PBE0-D3(BJ)//ωB97X-D3(BJ) run on gas-phase dissociative ionization e⁻ + AlH(OiPr) → AlH⁺ + OiPr + 2 e⁻ (remark: not checked against measurements) finished: thermochemical onset at 0 K = 11.59 eV
r2SCAN-D4//ωB97X-D3(BJ) run on the gas-phase dissociative electron attachment e⁻ + MoFCl2 → MoFCl⁻ + Cl (remark: not checked against measurements) finished: thermochemical onset at 0 K = 2.26 eV
ωB97M-V//ωB97X-D3(BJ) run on the gas-phase dissociative electron attachment e⁻ + Mo(NtBu)2 → Mo(NtBu)⁻ + NtBu (remark: not checked against measurements; a ground state's spin is unsure) finished: thermochemical onset at 0 K = 3.75 eV
r2SCAN-D4//ωB97X-D3(BJ) run on gas-phase dissociative ionization e⁻ + SnMe3(dmae) → SnMe2(dmae) + CH3⁺ + 2 e⁻, dmae: 2-dimethylaminoethoxo (remark: not checked against measurements) finished: thermochemical onset at 0 K = 12.60 eV
PBE0-D3(BJ)//ωB97X-D3(BJ) run on gas-phase negative ion formation via e⁻ + CH2FBr → CHFBr + H⁻ (remark: not checked against measurements) finished: thermochemical onset at 0 K = 3.46 eV
ωB97M-V//ωB97X-D3(BJ) run on gas-phase dissociative electron attachment e⁻ + Mo(EtCp)H2 → Mo(EtCp)H + H⁻ (remark: not checked against measurements; a ground state's spin is unsure) finished: thermochemical onset at 0 K = 2.09 eV
ωB97M-V//ωB97X-D3(BJ) run on process e⁻ + ZrF4(C2H4) → ZrF4⁻ + C2H4 (DEA, gas phase) (remark: not checked against measurements) finished: thermochemical onset at 0 K = -0.22 eV
r2SCAN-D4//ωB97X-D3(BJ) run on the gas-phase dissociative ionization e⁻ + SiMe2(vinyl) → SiMe2 + C2H3⁺ + 2 e⁻ (remark: not checked against measurements) finished: thermochemical onset at 0 K = 12.01 eV
CCSD(T)//ωB97X-D3(BJ) run on electron-impact ion-pair formation from gas-phase GeF(OH)2 yielding GeF(OH)⁺ and OH⁻ (remark: not checked against measurements) finished: thermochemical onset at 0 K = 10.85 eV
r2SCAN-D4//ωB97X-D3(BJ) run on the gas-phase ion-pair formation e⁻ + TaCl2Br3 → TaCl2Br2⁺ + Br⁻ + e⁻ (remark: not checked against measurements) finished: thermochemical onset at 0 K = 6.61 eV
r2SCAN-D4//ωB97X-D3(BJ) run on the gas-phase dissociative electron attachment e⁻ + RuMeF → RuF⁻ + CH3 (remark: not checked against measurements) finished: thermochemical onset at 0 K = 1.10 eV
PBE0-D3(BJ)//ωB97X-D3(BJ) run on the gas-phase dissociative electron attachment e⁻ + SiOF(OH) → SiO(OH)⁻ + F (remark: not checked against measurements) finished: thermochemical onset at 0 K = 3.67 eV
B2GP-PLYP-D3(BJ)//ωB97X-D3(BJ) run on electron-impact fragmentation of IrO2Cl gas into the cation IrOCl⁺ and the atomic anion O⁻ (remark: not checked against measurements; spin-contaminated) finished: thermochemical onset at 0 K = 13.88 eV
CCSD(T)//ωB97X-D3(BJ) run on H-atom loss on electron ionization of gaseous MoH2 (products: MoH⁺ + H + 2 e⁻) (remark: not checked against measurements) finished: thermochemical onset at 0 K = 10.03 eV
r2SCAN-D4//ωB97X-D3(BJ) run on gas-phase dissociative ionization e⁻ + SiCl4(NHMe2) → SiCl4⁺ + HNMe2 + 2 e⁻ (remark: not checked against measurements) finished: thermochemical onset at 0 K = 11.28 eV
B2GP-PLYP-D3(BJ)//ωB97X-D3(BJ) run on gas-phase dissociative ionization e⁻ + TiCp(OMe) → Ti(OMe) + Cp⁺ + 2 e⁻ (remark: not checked against measurements; a ground state's spin is unsure) finished: thermochemical onset at 0 K = 12.92 eV